First-principles data

Task: estimate the HISS + transition-state theory with a kT/h prefactor result for a near-interface Si dangling bond with three Si back-bonds at SiO2/Si(001) (0.7 Å into the Si from interface 2, total charge 0, reaction: Si-H → bare Si + H in a nearby bond) (remark: one path at one site in one model; the same calculation in HSE06 missed its lab check).
Answer: decadic logarithm of the forward rate constant in 1/s, corrected for zero-point energy, at 125 °C -19.0 and decadic logarithm of the forward rate constant in 1/s, corrected for zero-point energy, at 400 °C -5.7

Q: What does HSE06 + transition-state theory with a kT/h prefactor give for a near-interface Si dangling bond with three Si back-bonds at HfSiO4/Si(001) (0.6 Å into the Si from interface 1, the upper (001) face of Si against HfSiO4, total charge 0, reaction: Si-H + H′2 → Si-H′ + HH′) (remark: one path at one site in one model; this method missed its lab check)?
A: The decadic logarithm of the forward rate constant in 1/s, corrected for zero-point energy, at 125 °C is -7.6, the decadic logarithm of the forward rate constant in 1/s, corrected for zero-point energy, at 400 °C is 1.0, the log10(k_rev/s⁻¹) with zero-point energy correction at 125 °C is -7.6 and the log10(k_rev/s⁻¹) with zero-point energy correction at 400 °C is 1.0.

Q: What does RPBE + transition-state theory with a kT/h prefactor give for V_O near the a-SiO2/β-Ga2O3(-201) interface (0.4 Å into the amorphous SiO2 from interface 1, total charge 0, reaction: the O vacancy + H2 → 2 H on its cations) (remark: one path at one site in one model; not checked against measurements)?
A: The decadic logarithm of the forward rate constant in 1/s, corrected for zero-point energy, at 125 °C is 6.7, the decadic logarithm of the forward rate constant in 1/s, corrected for zero-point energy, at 400 °C is 9.5, the log10(k_rev/s⁻¹) with zero-point energy correction at 125 °C is -18.4 and the log10(k_rev/s⁻¹) with zero-point energy correction at 400 °C is -5.4.

Task: estimate the r²SCAN + transition-state theory with a kT/h prefactor result for an N dangling bond (backed by three Ga) near the interface of SiO2 on the polar faces of GaN (0.9 Å into the GaN from interface 2, the N face, (000-1), of GaN against SiO2, total charge 0, reaction: N-H + H′2 → N-H′ + HH′) (remark: one path at one site in one model; not checked against measurements).
Answer: decadic logarithm of the forward rate constant in 1/s, corrected for zero-point energy, at 125 °C -18.2, decadic logarithm of the forward rate constant in 1/s, corrected for zero-point energy, at 400 °C -5.3, log10(k_rev/s⁻¹) with zero-point energy correction at 125 °C -18.2 and log10(k_rev/s⁻¹) with zero-point energy correction at 400 °C -5.3

Task: estimate the HSE06 + transition-state theory with a kT/h prefactor result for a normal As-As bond close to the interface between Al2O3 and the As-terminated GaAs(001) surface (1.5 Å into the GaAs from interface 2, the lower As-terminated (001) face of GaAs against Al2O3, total charge +1, reaction: among the atoms of As-H-As, a step that breaks As-H, As-As and O-Al and forms As-As, As-Al and O-H) (remark: one path at one site in one model; a more direct path may be much lower; an end point may not be fully relaxed; more than one step, with one saddle converged; not checked against measurements).
Answer: decadic logarithm of the forward rate constant in 1/s, corrected for zero-point energy, at 125 °C -17.1 and decadic logarithm of the forward rate constant in 1/s, corrected for zero-point energy, at 400 °C -4.6

Task: estimate the r²SCAN + transition-state theory with a kT/h prefactor result for a Si DB backed by three O atoms near the Si0.75Ge0.25(001)/SiO2 interface, Si0.75Ge0.25 strained to Si (3.6 Å into the amorphous SiO2 from interface 2, total charge +1, reaction: Si-H → bare Si + H on a nearby anion) (remark: one path at one site in one model; a carrier stays in the bands, so the reacting atoms have another charge; the same calculation in HSE06 missed its lab check).
Answer: decadic logarithm of the forward rate constant in 1/s, corrected for zero-point energy, at 125 °C -33.2, decadic logarithm of the forward rate constant in 1/s, corrected for zero-point energy, at 400 °C -14.1, log10(k_rev/s⁻¹) with zero-point energy correction at 125 °C 0.9 and log10(k_rev/s⁻¹) with zero-point energy correction at 400 °C 6.1

Task: estimate the r²SCAN + transition-state theory with a kT/h prefactor result for a near-interface Ge dangling bond with three Ge back-bonds at GeO2/Ge(001) (0.9 Å into the Ge from interface 1, total charge 0, reaction: Ge-Cl + H2O → Ge-OH + HCl) (remark: one path at one site in one model; not checked against measurements).
Answer: decadic logarithm of the forward rate constant in 1/s, corrected for zero-point energy, at 125 °C 2.5 and decadic logarithm of the forward rate constant in 1/s, corrected for zero-point energy, at 400 °C 7.0

Q: What does HISS + transition-state theory with a kT/h prefactor give for a gallium dangling bond back-bonded to three nitrogen atoms near the interface of HfO2 with the (0001) surface of GaN (0.7 Å into the GaN from interface 1, the Ga face, (0001), of GaN against HfO2, total charge 0, reaction: Ga-H → bare Ga + H on a nearby anion) (remark: one path at one site in one model; not checked against measurements)?
A: The decadic logarithm of the forward rate constant in 1/s, corrected for zero-point energy, at 125 °C is -18.3 and the decadic logarithm of the forward rate constant in 1/s, corrected for zero-point energy, at 400 °C is -5.3.